compound  case  functional  remark  s-channel spin population in the atom's projector augmented-wave sphere [electrons]  on-site p spin magnetisation within the PAW radius [electrons]  net spin of d character in the atom's projector augmented-wave sphere [electrons]
amorphous InGaZnO4 (cooled at 3 K/ps)  In atom (neighbours O at 2.12, 2.13, 2.13, 2.16 and 2.23 Å; nearest metal Ga at 3.11 Å; 5.22 Å from the defect) at an O vacancy (charge +1; the missing O was bonded to 1 In, 1 Ga and 1 Zn; nearest metals In at 2.0 Å, Zn at 2.0 Å, Ga at 2.6 Å, Ga at 3.2 Å and In at 3.8 Å)  r2SCAN  a learned potential made the glass; it may ionize in a larger cell; this form is never the stable one in HSE06  0.003  0.001  0.000